elementary step *H2 + *Cl → *HCl + *H on the Si-terminated (011) surface of PtSi (lattice parameters b < a < c)
functional: optB88-vdW//rev-vdW-DF2
remark: the same calculation in rev-vdW-DF2 missed its lab check
energy barrier measured from the isolated adsorbed reactants: 1.23 eV

amorphous In-Zn-O with In:Zn = 1:3, Zn atom (neighbours O at 1.91 and 1.94 Å; H at 1.67 and 1.70 Å; nearest metal Zn at 2.79 Å; 1.67 Å from the defect) at an O vacancy holding two H (charge +1; as two H on metals; the missing O was bonded to 4 Zn; nearest metals Zn at 1.7 Å, Zn at 2.0 Å, Zn at 2.5 Å, Zn at 3.2 Å and Zn at 3.5 Å)
functional: LAK on r2SCAN geometries
remark: a learned potential made the glass; the structure isn't a minimum in HSE06; this form is never the stable one in HSE06
s-projected atomic spin population (PAW sphere): 0.000 electrons
p-electron spin moment of the atom within its PAW sphere: 0.026 electrons
d spin density integrated over the atom's PAW sphere: 0.030 electrons

amorphous SiO2 with 4.1 OH per nm², band of the O-H stretch of OH bonded to Si (2 modes per cell) at the reacting site before the step O-H* + Si2Cl6 → O-Si(SiCl3)Cl2* + HCl (SiCl3 = trichlorosilyl), 1.5 nm² cell
functional: DFT (PBEsol)
remark: one small patch, and a learned potential made the glass
mean internuclear distance r of the bonds taking part in the stretch: 0.970 angstrom

cleavage of the Ti–O bond of the titanium silicate cluster model Ti(OH)3-OSi(OH)3 by OH⁻ in water, 3 further explicit waters, etchant at 1 mol/L, hydrolysis
functional: r2SCAN-D4/SMD//B3LYP-D4
remark: this method missed its lab check; the vibrations don't confirm a saddle; the metal has fewer neighbors than in many solids, so may react far more easily than its film; the metal may hold too few waters; ωB97M-V's barriers on metals are below measured ones; forms with a further bridge, which can be much lower, were left out
effective activation Gibbs energy at 25 °C (maximum rise above the lowest preceding minimum, reactants included): 41.8 kJ/mol
log10(k_Eyring/s⁻¹) per bond at 25 °C with 1 mol/L etchant: 5.5

baddeleyite-type (P21/c) HfO2 with Sc substituting 6.25% of the cations, dopant-compensating vacancies on 1.56% of the O sites and additional uncompensated vacancies on 3.12% of the O sites, stress-free, one quasi-random Hf30Sc2O61 cell
functional: DFT-LDA
remark: not checked against measurements
shortest cell edge in the pseudocubic setting: 5.048 angstrom
intermediate pseudocubic lattice parameter: 5.130 angstrom
longest pseudocubic lattice parameter: 5.200 angstrom

polar orthorhombic (Pca21) ZrO2 with Bi on 6.25% of the cation sites and compensating vacancies on 1.56% of the O sites, stress-free, one quasi-random Zr30Bi2O63 cell
functional: DFT-LDA
remark: not checked against measurements
average ion-clamped dielectric constant ε∞: 5.61

W on the Si site at the (114)[1-10] symmetric tilt grain boundary in C11b WSi2, substituting on the most open Si site, one antisite atom per 0.82 nm²
functional: r2SCAN meta-GGA
remark: not checked against measurements; the antisite atom relaxes over 1 Å off that site
energy of the segregated solute minus that of the solute on a substitutional site in bulk WSi2: -2.66 eV

H⁺ release from aqueous [Pd(OH)(H2O)3]⁺ to form dissolved [Pd(OH)2(H2O)2]
functional: DLPNO-CCSD(T)/CBS//B3LYP-D4 plus ωB97M-V/SMD solvation with no outer waters and a literature proton hydration energy
remark: the same calculation in ωB97M-V/SMD missed its lab check; the method's mean absolute error on like measurements is 4.4 log units
negative base-10 logarithm of the acid dissociation constant at 25 °C: 4.4

adsorbate-free amorphous HfO2, ligand transfer O* + Hacnac → O-H* + acnac* (acnac = 4-iminopent-2-en-2-olate), which hands acnac to a top Hf atom (originally bonded to 5 O), 1.19 nm² cell
functional: rev-vdW-DF2//r2SCAN+rVV10
remark: not checked against measurements; one patch of a glass that a learned potential made
ΔE_ads before reaction (negative if bound): -2.20 eV
energy of the product relative to the separated reactants: -1.79 eV
reaction energy (from the separated reactants to the product, in the surface's lowest form found): -2.63 eV

bilayer of H-MoSTe (S-Mo-Te from the bottom) on WSe2 in AbA AcA stacking, sites lettered from the bottom, anions in capitals, strained to a common lattice
functional: HSE06-D3(BJ) on r2SCAN+rVV10 geometries
remark: not checked against measurements
potential step ΔV (upper minus lower vacuum): 1547.6 mV

bare Mo(110), reaction MoO2Cl2 → MoO2Cl* + Cl* at a full inhibitor layer of benzenethiol (bound by PhSH → C6H5* + S* + ½ H2; 2.0 per nm²), 1.54 nm² cell, gas at 10 Pa
functional: transition-state theory on optB88-vdW//r2SCAN+rVV10
remark: not checked against measurements; an upper limit; other bonds change too; with estimated vibrations
log10(r_net / s⁻¹) per site at 250 °C, competing reactions neglected: 4.2
log10(r_net / s⁻¹) per site at 400 °C, competing reactions neglected: 4.2
log10(r_net / s⁻¹) per site at 550 °C, competing reactions neglected: 4.1

Hf0.5Zr0.5O2 (Pca2₁) doped with Ge at 3.12% of the cation sublattice, stress-free, one quasi-random Zr16Hf15GeO64 cell, lowest unconstrained path found for polarization reversal in 32 formula units
functional: r2SCAN+rVV10
volume per cation site (TS): 33.54 Å3
computed band gap (at the transition state): 4.74 eV

substitutional Cl on the O site in amorphous In-Ga-O (In:Ga = 3:1), at an O site originally bonded to Ga at 1.84 Å, Ga at 1.88 Å, In at 2.18 Å, Fermi level at the conduction band minimum, against ½Cl2 and ½O2
functional: HSE06 (relaxed in HSE06)
remark: a learned potential made the glass; not checked against measurements; one site in one model
energy of formation for charge state +1: 2.28 eV

single gas-phase pair of neutral I and Tl atoms, lowest electronic state found, classical scattering by the repulsive part of the potential, by centre-of-mass energy
functional: scalar-relativistic Hartree-Fock
remark: not checked against measurements
momentum-transport cross section for collisions at 100 eV: 6.18 Å²
momentum-transport cross section for collisions at 300 eV: 4.05 Å²
momentum-transport cross section for collisions at 1000 eV: 2.36 Å²
momentum-transport cross section for collisions at 3000 eV: 1.31 Å²

the gas-phase dissociative ionization e⁻ + TeH(OSiMe3) → TeH⁺ + OSiMe3 + 2 e⁻
functional: ωB97M-V//ωB97X-D3(BJ)
remark: not checked against measurements
thermodynamic threshold energy at 0 K: 11.65 eV

layer of surface-bound Br atoms on (021)-oriented ZrSi2 with silicon termination (unit cell with c < a < b), 0.92 nm² cell
functional: rev-vdW-DF2
remark: not checked against measurements
mean formation energy per adsorbate at 7.6 per nm², against Br2(g): -1.75 eV
mean formation energy per adsorbate at 8.7 per nm², against Br2(g): -1.65 eV
mean formation energy per adsorbate at 9.8 per nm², against Br2(g): -1.59 eV

gas-phase dissociative electron attachment e⁻ + Al(allyl)2 → Al(allyl) + allyl⁻
functional: B2GP-PLYP-D3(BJ)//ωB97X-D3(BJ)
remark: not checked against measurements
thermodynamic threshold energy at 0 K: 0.70 eV

a shorted capacitor of wurtzite Al0.67Sc0.33N (0001) on Ti-ended TiN(111) and under Al(111), 8 cation planes thick, ordered alloy with zigzag chains of the rarer cation, rock-salt TiN and fcc Al strained to fit the film, abrupt single-domain model, polarized away from the top interface, at the interface that the polarization points toward
functional: r2SCAN+rVV10
remark: not checked against measurements; the bottom electrode is strained by up to 5.6%; an electrode reconstructed
Sc(film)–Ti(electrode) contacts per unit interface area: 25.3 per nm²
shortest Sc(film)–Ti(electrode) distance: 2.78 angstrom
mean interfacial bond length between film Sc and electrode Ti: 3.69 angstrom
Al(film)–Ti(electrode) contacts per unit interface area: 21.7 per nm²
shortest Al(film)–Ti(electrode) distance: 3.01 angstrom
mean interfacial bond length between film Al and electrode Ti: 3.03 angstrom

delta-Al3Ni2, r2SCAN structure
functional: r2SCAN + Boltzmann transport with a constant mean free path
remark: this method missed its lab check
apparent carrier density 1/(e·abs(⟨RH⟩)) at 295 K: 2.24 ×10²² cm⁻³
Hall mobility at 295 K divided by the mean free path in nm: 1.95 cm² V⁻¹ s⁻¹

gaseous WFCl2⁺, triplet, cation of: dichlorofluorotungsten
functional: ωB97X-D3(BJ)
remark: a ground state's spin is unsure
zero-point energy EZP: 0.125 eV

amorphous Ta2O5 with 4.7 OH/nm², reaction OH* + Hacac → acac* + H2O (Hacac = acetylacetone (enol)), 1.27 nm² cell
functional: ωB97M-V//r2SCAN+rVV10
remark: r2SCAN+rVV10 missed its lab check on barriers; one patch of a glass that a learned potential made; the slab has a lower form
activation barrier relative to the adsorbed state: 0.39 eV
saddle-point energy relative to the isolated reactants: -1.05 eV

H-terminated Si(001)-(2×1) except at the reaction site, reaction SiHCl3(g) → SiCl3* + H* (dissociative adsorption; SiCl3 goes to the Si atom and H to the Ge atom) at the two atoms of one dimer (bare Si and bare Ge), 2.36 nm² cell
functional: transition-state theory on RPBE//r2SCAN+rVV10
remark: r2SCAN+rVV10 missed its lab check on barriers
log10(rate/s⁻¹) per free site from the gas at 1 Torr, 400 °C: -6.5
log10(rate/s⁻¹) per free site from the gas at 1 Torr, 600 °C: -4.6
log10(rate/s⁻¹) per free site from the gas at 1 Torr, 800 °C: -3.5
log10(rate/s⁻¹) per free site from the gas at 1 Torr, 1000 °C: -2.6

bulk crystalline chromium acetylacetonate [Cr(acac)3], molecular crystal, space group P21/c, 4 formula units per primitive cell
functional: rev-vdW-DF2
mean Cr–O bond distance: 1.959 angstrom
shortest intermolecular oxygen–hydrogen contact distance: 2.30 angstrom
shortest intermolecular hydrogen–hydrogen contact distance: 2.14 angstrom
shortest intermolecular carbon–hydrogen contact distance: 2.77 angstrom
shortest intermolecular chromium–carbon contact distance: 4.31 angstrom

gaseous MgCl(OiPr), name: chloro(isopropoxo)magnesium
functional: ωB97M-V//ωB97X-D3(BJ)
remark: not checked against measurements
ionization energy without geometry relaxation: 9.64 eV
adiabatic ionization energy: 9.11 eV
EA (vertical): 0.13 eV
adiabatic electron affinity (EA_a): 0.63 eV
anion VDE: 1.46 eV

gas-phase dissociative ionization e⁻ + ZnCl(NEtMe) → ZnCl + NEtMe⁺ (rearranged) + 2 e⁻
functional: r2SCAN-D4//ωB97X-D3(BJ)
remark: not checked against measurements
thermodynamic threshold energy at 0 K: 8.06 eV

clean Si(001)-(2×1) under −3.0% biaxial strain, reaction Al (second layer) + Si (top layer) → Al (top layer) + Si (second layer) (direct exchange between the top two layers; the two bonded atoms swap places directly, with no adatom or vacancy to help), 2.22 nm² cell
functional: transition-state theory on RPBE//r2SCAN+rVV10
remark: not checked against measurements; its electronic state is in doubt; the reference surface relaxed to a lower form
log k (base 10, s⁻¹), 400 °C: 7.2
log k (base 10, s⁻¹), 600 °C: 8.7
log k (base 10, s⁻¹), 800 °C: 9.6
log k (base 10, s⁻¹), 1000 °C: 10.2

Cu [Fm-3m, No. 225], freestanding (111) thin film (t = 1.86 nm), 9 atomic layers, with 9 N atoms/nm² adsorbed in an ordered layer on the top face
functional: RPBE on rescaled r2SCAN geometries
remark: this method missed its lab check on elements' work functions
work function Φ averaged over both faces: 5.46 eV

polar orthorhombic (Pca21) Hf0.5Zr0.5O2 with Mg on 3.12% of the cation sites and compensating vacancies on 1.56% of the O sites, (001) film at +2% biaxial strain, one quasi-random Zr16Hf15MgO63 cell
functional: r2SCAN+rVV10
remark: not checked against measurements
unit-cell dimension a: 5.346 angstrom
b-axis lattice constant: 5.139 angstrom
c-axis length: 5.018 angstrom

the gas-phase ion-pair formation e⁻ + Fe(C4H6)(CO)2 → Fe(CO)2⁻ + 1,3-C4H6⁺ + e⁻, ligand: butadiene
functional: ωB97M-V//ωB97X-D3(BJ)
remark: not checked against measurements; a ground state's spin is unsure; spin-contaminated
thermodynamic threshold energy at 0 K: 9.83 eV

pristine W(110) compared to a-HfO2 with a surface OH density of 6.7 per nm², initial uptake of MoO2Cl2 after the inhibitor (dimethylamino)trimethylsilane (100 Pa; a full layer wherever it stays), precursor at 10 Pa
functional: transition-state theory on r2SCAN+rVV10 (no better than guessing on published processes)
remark: this method missed its lab check on sticking probabilities; first steps on ideal surfaces, not a film's selectivity; one patch of a glass that a learned potential made; this approach missed its lab check on selectivity; uptake on W(110) may be too high
log10 of the uptake rate ratio of W(110) to HfO2 at 250 °C: 2.0

bare α-Al2O3(0001), C atom (in C8H24N4Ta; bonded to 3 H and N; one of 8 alike) of reacted Ta(NMe2)5 (split into C8H24N4Ta (on Al and O) and C2H6N (on Al)), coverage 0.73 per nm²
functional: r2SCAN ΔSCF on r2SCAN+rVV10 geometries
remark: not checked against measurements; other products may be lower
core-level C 1s binding-energy shift (relative to C bonded to 3 H and N in gaseous Ta(NMe2)5): 0.32 eV
initial-state part of the C 1s shift (relative to C bonded to 3 H and N in gaseous Ta(NMe2)5): 1.21 eV
final-state (screening) part of the C 1s shift (relative to C bonded to 3 H and N in gaseous Ta(NMe2)5): -0.89 eV

isolated neutral Kr–Kr atom pair, lowest electronic state found, relative to the separate atoms
functional: scalar-relativistic ωB97M-V
remark: the same calculation in r2SCAN missed its lab check on noble gases' repulsion below 80 eV
pair potential V(r) at r = 0.7 Å: 661.2 eV
pair potential V(r) at r = 0.8 Å: 412.1 eV
pair potential V(r) at r = 0.9 Å: 272.4 eV
pair potential V(r) at r = 1 Å: 186.4 eV
pair potential V(r) at r = 1.1 Å: 129.6 eV
pair potential V(r) at r = 1.2 Å: 90.96 eV